Computed values

With r²SCAN+rVV10, we obtain for the (10-11) surface of La2Ga2Te (R-3m) (ending in La over Ga) an isotropic surface stress f (tensile positive) of 0.6 N/m. Calculations on the tetragonal Au2AgAl (100) surface (P4/mmm) (terminated by half a layer of Au, with AgAl beneath) with r²SCAN yield an electron work function of 4.67 eV. With DD-RSH-CAM, we obtain for Cu on Ta's site in Tl3Cu3Ta2S8 (C2) a (+1/-1) thermodynamic transition level above the valence band edge of 1.18 eV, a (+1/-1) thermodynamic transition level below the conduction band edge of 1.92 eV, a (-1/-2) thermodynamic transition level above the valence band edge of 1.55 eV, a (-1/-2) thermodynamic transition level below the conduction band edge of 1.55 eV, a (-2/-3) thermodynamic transition level above the valence band edge of 1.79 eV and a (-2/-3) thermodynamic transition level below the conduction band edge of 1.31 eV. Calculations on the hexagonal LaCuO2 (10-12) surface (P6_3/mmc) (terminated by half a layer of O, with half a layer of O and CuO beneath, from the bulk band edges) with HSE yield an IP of 5.44 eV. Calculations on a neutral Si vacancy in Sr3Al2Si2 (Immm) (Si-rich) with r²SCAN yield a ΔEf of 2.60 eV. With HSE, we obtain for a complex of Zr-site Ga and Zr-site Mg in monoclinic ZrO2 a metastable (-2/-3) thermodynamic transition level above the valence band edge of 1.47 eV and a metastable (-2/-3) thermodynamic transition level below the conduction band edge of 3.74 eV. Calculations on an interstitial H atom in monoclinic Al4(P2S6)3 (C2) with r²SCAN+rVV10 with HSE06 band edges yield a (+1/-1) thermodynamic transition level above the valence band edge of 1.87 eV and a (+1/-1) thermodynamic transition level below the conduction band edge of 1.33 eV. Calculations on hexagonal MoS2 (P6_3/mmc) with r²SCAN+rVV10 yield a calculated monolayer band gap of 1.78 eV and a calculated minimum direct band gap of the monolayer of 1.81 eV. With HSE06 on a learned potential's paths, we obtain for Al interstitial migration in cubic ordered Ga0.25Al0.75P (P-43m) (ion charge: 3, path: the easiest) a diffusion barrier of 1.38 eV. With r²SCAN, we obtain for the neutral O vacancy in monoclinic SrGa2O4 (P2_1/c) (lattice site 4e, (x, y, z) = (0.45, 0.14, 0.47), at the O-rich chemical potential) a ΔEf of 3.71 eV. With HSE, we obtain for La migration by the interstitial mechanism in SiC (P63mc) (4H, charge +3) a barrier to migration along the (0 0 1) plane of 2.70 eV. With r²SCAN+rVV10, we obtain for RhAt3 (C2/m) a nearest-neighbour Rh–At distance of 2.75 Å. With DD-RSH-CAM, we obtain for antisite Hg on the Mg sublattice in cubic ordered Mg0.75Hg0.25Te (P-43m) (remark: further charges may be stable) a (+2/0) thermodynamic transition level above the valence band edge of 0.26 eV and a (+2/0) thermodynamic transition level below the conduction band edge of 2.26 eV. With r²SCAN, we obtain for a complex of Hf-site W and the O vacancy in monoclinic ordered Hf0.5Zr0.5O2 (Pc) (ordered mixed crystal) a binding energy of the complex for W_{Hf}•• + V_{O}•• → (W_{Hf}-V_{O})•••• (energy cost of separating the pair) of 0.12 eV, a binding energy of the complex for W_{Hf}• + V_{O}•• → (W_{Hf}-V_{O})••• (energy cost of separating the pair) of 0.24 eV, a binding energy of the complex for W_{Hf}× + V_{O}•• → (W_{Hf}-V_{O})•• (energy cost of separating the pair) of 0.64 eV, a binding energy of the complex for W_{Hf}× + V_{O}• → (W_{Hf}-V_{O})• (energy cost of separating the pair) of 0.89 eV, a binding energy of the complex for W_{Hf}× + V_{O}× → (W_{Hf}-V_{O})× (energy cost of separating the pair) of 0.91 eV and a binding energy of the complex for W_{Hf}′′ + V_{O}× → (W_{Hf}-V_{O})′′ (energy cost of separating the pair) of 1.59 eV. With r²SCAN, we obtain for the monoclinic ordered Hf0.75Ti0.25Si (012) surface (Pm) (Si-terminated, with Si and HfTi beneath) an electron work function of 4.24 eV. Calculations on a neutral O vacancy in SrBiO3 (P21/c) (site 4e at 0.23 0.69 0.45, O-rich) with r²SCAN yield a ΔEf of 1.78 eV.